Formula  Symmetry  Case  Theory  Remark  Result
hexagonal molybdenum phosphide (MoP)  P-6m2  bound B–vacancy pair, with the vacancy on the Mo site,  r2SCAN+rVV10 on rescaled r2SCAN geometries  not checked against measurements  log10 of the vacancies per host atom needed to trap half of the B (100 °C) -12.2; log10 of the vacancies per host atom needed to trap half of the B (400 °C) -7.2; log10 of the vacancies per host atom needed to trap half of the B (800 °C) -4.9
formation of CH<sub>2</sub>CHC* and H* from adsorbed CH<sub>3</sub>CHC on (010)-oriented ScSi with Sc/Si surface termination (Miller indices for c < a < b)  -  -  rev-vdW-DF2  this method missed its lab check  activation barrier from the adsorbed reactant 0.87 eV
polar Pca2₁ ZrO<sub>2</sub> with cation-site fractions of 6.25% Sc and 3.12% Mo  -  0 GPa, one Zr<sub>29</sub>Sc<sub>2</sub>MoO<sub>64</sub> quasirandom supercell, spatially uniform +P to −P switching, tetragonal pathway  r2SCAN+rVV10  this method missed its lab check; real films switch at far lower fields  intrinsic coercive field from the path's steepest slope (forward) 8.7 MV/cm; intrinsic coercive field from the path's steepest slope (backward) 9.0 MV/cm
hexagonal La2O3  P-3m1  Bi on La's site, charge 0, atom: O with 1 Bi at 2.20 Å and 3 La at 2.41 Å, 2.2 Å from the defect  HSE06 ΔSCF on r2SCAN geometries  such values missed their lab check  core-level O 1s binding-energy shift (relative to the same site in the perfect crystal) 0.38 eV; core-level O 1s binding-energy shift (relative to the mean over O's sites in the perfect crystal) 0.51 eV
zincblende indium(III) phosphide  -  point defect Ga<sub>P</sub>, charge -1, spin 1/2, about C1 symmetry, nucleus: In with 1 Ga at 2.52 Å and 3 P at 2.58 to 2.59 Å, 2.52 Å from the atom with the most spin  PBEsol on HSE06 geometries  -  net spin on the atom (in its Voronoi cell) 0.005 electrons
I loss from SiClI<sub>3</sub>* to give SiClI<sub>2</sub>* and I* on the Si-terminated (210) facet of HfSi (axis convention b < c < a)  -  -  harmonic transition-state theory on optB88-vdW//rev-vdW-DF2  the same calculation in rev-vdW-DF2 missed its lab check on barriers; it probably has a faster way to split  log10 of the backward rate constant in s⁻¹ (300 °C, per site at unit coverages) 6.8; log10 of the reaction probability per collision from the gas (300 °C) 0.0
α-Ga<sub>2</sub>O<sub>3</sub> in space group R-3c with In on 1.56% of its Ga sites, N(In) = 6.5×10²⁰ cm⁻³  -  periodic neutral impurities, r2SCAN lattice of the undoped host, spin-orbit coupling neglected  TASK on r2SCAN geometries  not checked against measurements  shift on doping of the lowest level into which the valence band edge splits -0.124 eV; spectral weight of the lowest level into which the valence band edge splits 8 %; shift on doping of the second-lowest level into which the valence band edge splits 0.010 eV; spectral weight of the second-lowest level into which the valence band edge splits 91 %
tetragonal ruthenium(IV) oxide (RuO<sub>2</sub>)  P4<sub>2</sub>/mnm  B diffusing interstitially  RPBE on rescaled r2SCAN geometries  not checked against measurements; run without spin, though r2SCAN would give the crystal moments  migration barrier for diffusion in three dimensions (without zero-point energy) 2.35 eV; migration barrier for diffusion in three dimensions (with zero-point energy from r2SCAN) 2.30 eV
3C-silicon carbide  F-43m  point defect Fe<sub>Si</sub>, q = +2, 2 unpaired spins, without phonon-carrier scattering  r2SCAN + T-matrix and Boltzmann transport  this method missed its lab check on dopants that give free carriers; the defect's scattering is probably a little low; leaves out scattering by the defect's spin or reorientation; may not be converged in the phonon mesh  lattice thermal conductivity at 300 K (1e17 defects/cm³) 504 W/(m K); lattice thermal conductivity at 300 K (1e18 defects/cm³) 495 W/(m K); lattice thermal conductivity at 300 K (1e19 defects/cm³) 431 W/(m K); lattice thermal conductivity at 300 K (1e20 defects/cm³) 266 W/(m K); lattice thermal conductivity at 300 K (1e21 defects/cm³) 122 W/(m K)
the gas-phase dissociative electron attachment e⁻ + MnCp(CO)2(N2) → MnCp(CO)(N2)⁻ + CO  -  -  B2GP-PLYP-D3(BJ)//ωB97X-D3(BJ)  not checked against measurements; the double hybrid and the other functionals disagree  thermochemical threshold energy at 0 K 2.59 eV
diamond (carbon)  -  nearest-neighbor Al<sub>C</sub>–S<sub>C</sub> pair, most favourable atomic arrangement for each defect charge  HSE06  -  lowest principal value of the elastic dipole (positive if it expands the crystal) (charge +1, Fermi level at the valence band top) 34.2 eV; middle principal value of the elastic dipole (positive if it expands the crystal) (charge +1, Fermi level at the valence band top) 55.5 eV; highest principal value of the elastic dipole (positive if it expands the crystal) (charge +1, Fermi level at the valence band top) 55.5 eV
SiH<sub>3</sub>CH<sub>3</sub>* → SiH<sub>2</sub>CH<sub>3</sub>* + H* on Mo<sub>3</sub>Si(110), Si-terminated, 3.7 PF<sub>3</sub> nm⁻² precoverage  -  surface cell area 1.35 nm²  harmonic transition-state theory on optB88-vdW//rev-vdW-DF2  the same calculation in rev-vdW-DF2 missed its lab check on clean surfaces' barriers; the layer rearranges into a higher form than its reference, and a lower one may exist; the saddle has no imaginary mode on a rigid slab  log10 of the forward rate constant in s⁻¹ (200 °C) 11.1; log10 of the forward rate constant in s⁻¹ (300 °C) 11.3; log10 of the forward rate constant in s⁻¹ (400 °C) 11.5; log10 of the backward rate constant in s⁻¹ (300 °C, per site at unit coverages) 9.9
reaction of the HF<sub>2</sub>⁻ anion with SiH<sub>2</sub>(GeH<sub>3</sub>)–GeH<sub>3</sub> (model compound for SiGe) that cleaves the Si–Ge linkage in water  -  4 additional explicit water molecules, 1 M etchant, associative mechanism  ωB97M-V/C-PCM//B3LYP-D4  this method missed its lab check  Gibbs energy of the product complex relative to the separated reactants (25 °C) -43.8 kJ/mol
GeSe in non-crystalline form  -  one H2 molecule, at one cell's bottleneck, in a ring of 9 Ge and 4 Se atoms, centred 1.87 Å from the nearest atom of the undisturbed glass, closest contact H to Se 2.27 Å  transition-state theory on r2SCAN+rVV10  not checked against measurements; a learned potential made the glass; uncertain by an order of magnitude or more; a real film may be far more permeable  log10 of the permeability in mol/(m s Pa) (that cell's, dilute gas, 25 °C) -26.8; log10 of the permeability in mol/(m s Pa) (that cell's, dilute gas, 200 °C) -21.8; log10 of the permeability in mol/(m s Pa) (that cell's, dilute gas, 400 °C) -19.2
solid Ru(C5H4Me)2  -  hypothetical molecular crystal isostructural with its iron counterpart, space group P21/c, 4 formula units per primitive cell  r2SCAN+rVV10//rev-vdW-DF2  the same calculation in rev-vdW-DF2 missed its lab check on differences between like compounds; melting and decomposition are ignored  log10 of the vapor pressure in Pa (25 °C) -1.0
Ti at the coincidence interface of Ir(111) with Al-terminated α-Al2O3(0001)  -  one solute atom per 0.77 nm², matched at 3:1 surface cells, rotated by 30°, Al2O3 strained by -1.1% and -1.1%  r2SCAN  not checked against measurements; an idealized interface, with no sites tried inside the Al2O3; the cell's two interfaces act on each other across the thin layer  free-surface segregation energy from a substitutional site in bulk Ir (negative if bound) (solute on the Ir fracture surface) -0.50 eV
m-hafnia  -  nearest-neighbor Ti<sub>Hf</sub>–N<sub>i</sub> pair, μ<sub>tot</sub>(q = 0) = 1 μB, μ<sub>tot</sub>(q = -1) = 0 μB  DD-r2SCAN  one charge is never the lowest (negative U); the host also self-traps holes; from an extrapolated curve; such barriers missed their lab check, and real ones can be far lower  classical capture barrier from the configuration-coordinate curves (hole capture at charge -1) 0.48 eV
(0001) surface of β-Si<sub>3</sub>N<sub>4</sub> bearing 6.0 NH<sub>2</sub> and 6.0 NH per square nanometer  -  band of the bend of NH bonded to two Si (mixed with the antisymmetric Si-N stretch of NH bonded to two Si; the higher in wavenumber of 2 such; one mode per cell) at the reacting site before the step N-HfCl(NH2)2* + NH3 → N-Hf(NH2)3* + HCl (earlier: HfCl4 binds at N-H and loses Cl as HCl, then NH3 replaces the grafted group's Cl with NH2, releasing HCl (twice)), cell area 1.5 nm²  rev-vdW-DF2  not checked against measurements  infrared intensity (per cell, field normal to the surface) 3.4 km/mol
amorphous SiC:H with a hydrogen content of 42 at.% (simulation cell Si<sub>40</sub>C<sub>44</sub>H<sub>60</sub>)  -  reaction Si-H + H2S → Si-SH + H2 of one molecule with one Si-H bond, cleavage of one 1.49 Å bond chosen for a low-lying transition state, between an attacked Si bonded to 1 H and 3 C and a leaving H bonded to 1 Si  rev-vdW-DF2 on r2SCAN+rVV10 geometries  the same calculation in r2SCAN+rVV10 missed its lab check on reaction energies; the glass is a bond-switching model  reaction energy (from the free gas and the empty glass, with the by-product removed to the gas, negative if favourable) -0.40 eV
amorphous phase of In-Ga-Zn-O with 2:3:1 cation stoichiometry  -  In atom (neighbours O at 2.11, 2.16, 2.17, 2.17, 2.27 and 2.36 Å; nearest metal In at 3.02 Å; 4.2 Å from the defect) at an O vacancy holding one H (charge 0; as H on metal; the missing O was bonded to 1 In and 2 Ga; nearest metals Ga at 1.7 Å, In at 2.2 Å, Ga at 2.4 Å, Ga at 3.4 Å and Ga at 3.8 Å)  LAK on r2SCAN geometries  a learned potential made the glass; this form is never the stable one in HSE06  net s spin on the atom (in its PAW sphere) 0.003 electrons; net p spin on the atom (in its PAW sphere) 0.002 electrons; net d spin on the atom (in its PAW sphere) 0.001 electrons
α-quartz SiO<sub>2</sub>(0001) with 9.7 geminal silanols per nm², Cl-substituted at 9.7 OH sites per nm²  -  one impact of a neutral 50 eV Ar atom, normal incidence, impact parameters 1.93 Å to Cl (0.7 Å above the surface) and 0.54 Å to O (1.4 Å below), slab at 0 K, depth measured from the topmost host atom, positive inward  r2SCAN molecular dynamics  the slab is thin for this impact; one trajectory, not a mean  depth of the projectile (at 26.5 fs) -0.02 Å; depth of the projectile (at 30.4 fs) 0.41 Å; depth of the projectile (at 78.4 fs) 2.15 Å; depth of the projectile (at 226.3 fs) 3.75 Å; depth of the projectile (at 423.1 fs) 1.76 Å; depth of the projectile (at 588.7 fs) 0.86 Å
bare bixbyite-type In<sub>2</sub>O<sub>3</sub>(111)  -  ligand transfer O* + NbCl5 → O-NbCl4* + Cl*, which hands Cl to a top In atom (originally bonded to 5 O), 1.78 nm² surface cell  HSE06-D3(BJ)//r2SCAN+rVV10  not checked against measurements; a halogen has also taken the site of a surface O  reaction energy (from the separated reactants to the product, at the best site found) -3.85 eV
gaseous CF3CH=CHF  -  name: (E)-1,3,3,3-tetrafluoropropene  G0W0@ωB97X-D3(BJ)//ωB97X-D3(BJ)  not checked against measurements  binding energy of occupied level 11 (counted from the highest, with levels of like energy grouped) 20.4 eV; binding energy of occupied level 12 (counted from the highest, with levels of like energy grouped) 21.7 eV; binding energy of occupied level 13 (counted from the highest, with levels of like energy grouped) 23.8 eV; binding energy of occupied level 14 (counted from the highest, with levels of like energy grouped) 26.6 eV; binding energy of occupied level 15 (counted from the highest, with levels of like energy grouped) 38.3 eV; binding energy of occupied level 16 (counted from the highest, with levels of like energy grouped) 39.1 eV
antiparallel MgI<sub>2</sub> bilayer undergoing an interlayer translation from the AbC AcB to the AbC BaC registry  -  stacking listed bottom to top, anions in uppercase  rev-vdW-DF2  not checked against measurements; sensitive to the choice of valence shells  interlayer binding energy 12.90 meV/Å²; sliding barrier 14.99 meV per unit cell; sliding barrier per area 1.003 meV/Å²; peak interlayer shear stress 212 MPa